Simulation summary

formula & space group & functional & enthalpy of formation [eV per atom] \\
\hline
trigonal Th$_4$Os$_2$Br$_3$ & P$\bar{3}$m1, #164 & r2SCAN+rVV10 & -1.10 \\
tetragonal Sr$_2$Pd$_4$Ge$_3$Si & P$\bar{4}$m2, #115 & r2SCAN meta-GGA & -0.71 \\